Simulation summary

Compound; Symmetry; Functional; Calculated direct band gap [eV]; Bandgap calculated with spin–orbit coupling (SOC) [eV]; Calculated SOC-corrected minimum direct gap [eV]
AgIn3P2Se2; P-4m2; GW (G₀W₀@r²SCAN); 1.04; 1.00; 1.00